Simulation summary

formula, case, functional, remark, in-plane optical dielectric constant (perpendicular to c), "ε_∞,∥"
Be-Sn co-doped wurtzite AlN with 25% Be and 25% Sn on the cation sites, "0 GPa, Al₂₄Be₁₂Sn₁₂N₄₈ quasirandom supercell, single configuration", LDA, the same calculation in r2SCAN+rVV10 missed its lab check, 5.53, 5.75
"wurtzite AlN with Mg on 25% of the cation sites and Zr on 25% of the cation sites, with the dopants filling whole columns along c", "stress-free, Al24Mg12Zr12N48 cell", r2SCAN, the same calculation in r2SCAN+rVV10 missed its lab check, 5.11, 5.39
"AlN (wurtzite), Lu content 8.33% of cation sites", "(0001) film, in-plane biaxial strain +1%, a single quasi-random Al₄₄Lu₄N₄₈ configuration", PBEsol, the same calculation in r2SCAN+rVV10 missed its lab check, 4.82, 5.04
"AlN (wurtzite), In content 16.7% of cation sites", "(0001) film, in-plane biaxial strain +3%, a single quasi-random Al₄₀In₈N₄₈ configuration", PBEsol, the same calculation in r2SCAN+rVV10 missed its lab check, 5.12, 5.31
Sr-Zr co-doped wurtzite GaN with 12.5% Sr and 12.5% Zr on the cation sites, "0 GPa, Ga₃₆Sr₆Zr₆N₄₈ quasirandom supercell, single configuration", HSE06, the same calculation in r2SCAN+rVV10 missed its lab check, 5.56, 5.66
wurtzite AlN with La on 8.33% of the cation sites, "(0001) film at +3% biaxial strain, one quasi-random Al44La4N48 cell", PBEsol, the same calculation in r2SCAN+rVV10 missed its lab check, 5.18, 5.31
Mg-Ti co-doped wurtzite AlN with 16.7% Mg and 16.7% Ti on the cation sites, "(0001) film, in-plane biaxial strain +3%, a single quasi-random Al₃₂Mg₈Ti₈N₄₈ configuration", LDA, the same calculation in r2SCAN+rVV10 missed its lab check, 5.46, 5.94
Na-Ga co-doped wurtzite ZnO with 8.33% Na and 8.33% Ga on the cation sites, "0 GPa, Zn₄₀Na₄Ga₄O₄₈ quasirandom supercell, single configuration", LDA, the same calculation in r2SCAN+rVV10 missed its lab check, 4.92, 4.92
"wz-AlN with Ge and compensating vacancies on 12.5% and 4.17% of the cation lattice sites, respectively", "0 GPa, Al₄₀Ge₆N₄₈ quasirandom supercell, single configuration", HSE06, the same calculation in r2SCAN+rVV10 missed its lab check, 4.25, 4.41
Mg-Nb co-doped wurtzite GaN with 8.33% Mg and 4.17% Nb on the cation sites, "0 GPa, Ga₄₂Mg₄Nb₂N₄₈ quasirandom supercell, single configuration", r2SCAN+rVV10, this method missed its lab check, 5.51, 5.69
"AlN (wurtzite), Sc content 33.3% of cation sites", "(0001) film, in-plane biaxial strain +1%, a single quasi-random Al₃₂Sc₁₆N₄₈ configuration", r2SCAN, the same calculation in r2SCAN+rVV10 missed its lab check, 4.97, 5.23
Mg-Si co-doped wurtzite AlN with 16.7% Mg and 16.7% Si on the cation sites, "(0001) film, in-plane biaxial strain +1%, a single quasi-random Al₃₂Mg₈Si₈N₄₈ configuration", r2SCAN+rVV10, this method missed its lab check, 4.26, 4.43
"vacancy-compensated Ca-doped wurtzite GaN (Ca on 6.25% of cation sites, vacancies on 2.08% of N sites)", "0 GPa, Ga₄₅Ca₃N₄₇ quasirandom supercell, single configuration", LDA, the same calculation in r2SCAN+rVV10 missed its lab check, 6.08, 6.22
Ca-Si co-doped wurtzite AlN with 16.7% Ca and 16.7% Si on the cation sites, "0 GPa, Al₃₂Ca₈Si₈N₄₈ quasirandom supercell, single configuration", LDA, the same calculation in r2SCAN+rVV10 missed its lab check, 4.82, 4.95
"AlN (wurtzite), Sc content 16.7% of cation sites", "(0001) film, in-plane biaxial strain +2%, a single quasi-random Al₄₀Sc₈N₄₈ configuration", LDA, the same calculation in r2SCAN+rVV10 missed its lab check, 4.96, 5.23
"wurtzite GaN doped with Sc (41.7% of all cation sites), with the dopants restricted to alternating c-planes", "Ga₂₈Sc₂₀N₄₈ supercell, cell shape and volume relaxed to zero stress", r2SCAN+rVV10, this method missed its lab check, 5.99, 5.89
"GaN (wurtzite), B content 8.33% of cation sites", "(0001) film, in-plane biaxial strain -3%, a single quasi-random Ga₄₄B₄N₄₈ configuration", r2SCAN, the same calculation in r2SCAN+rVV10 missed its lab check, 5.16, 5.62
Ca-Ti co-doped wurtzite AlN with 16.7% Ca and 16.7% Ti on the cation sites, "(0001) film, in-plane biaxial strain +3%, a single quasi-random Al₃₂Ca₈Ti₈N₄₈ configuration", PBEsol, the same calculation in r2SCAN+rVV10 missed its lab check, 5.75, 6.05
"Al₀.₆₇Sc₀.₃₃N (wurtzite), Y content 8.33% of cation sites", "(0001) film, in-plane biaxial strain -3%, a single quasi-random Al₂₈Sc₁₆Y₄N₄₈ configuration", r2SCAN, the same calculation in r2SCAN+rVV10 missed its lab check, 5.19, 5.32
Mg-Hf co-doped wurtzite GaN with 8.33% Mg and 8.33% Hf on the cation sites, "(0001) film, in-plane biaxial strain -2%, a single quasi-random Ga₄₀Mg₄Hf₄N₄₈ configuration", r2SCAN+rVV10, this method missed its lab check, 5.40, 5.70
Ca-Hf co-doped wurtzite AlN with 8.33% Ca and 8.33% Hf on the cation sites, "(0001) film, in-plane biaxial strain -1%, a single quasi-random Al₄₀Ca₄Hf₄N₄₈ configuration", r2SCAN, the same calculation in r2SCAN+rVV10 missed its lab check, 4.57, 4.80
wurtzite Zn0.67Mg0.33O with Y on 8.33% of the cation sites and compensating vacancies on 4.17% of the cation sites, "stress-free, one quasi-random Zn26Mg16Y4O48 cell", PBEsol, the same calculation in r2SCAN+rVV10 missed its lab check, 4.00, 4.10
"AlN (wurtzite), Dy content 33.3% of cation sites", "0 GPa, Al₃₂Dy₁₆N₄₈ quasirandom supercell, single configuration", HSE06, the same calculation in r2SCAN+rVV10 missed its lab check, 5.01, 5.11
Mg-V co-doped wurtzite AlN with 8.33% Mg and 4.17% V on the cation sites, "0 GPa, Al₄₂Mg₄V₂N₄₈ quasirandom supercell, single configuration", LDA, the same calculation in r2SCAN+rVV10 missed its lab check, 4.84, 5.12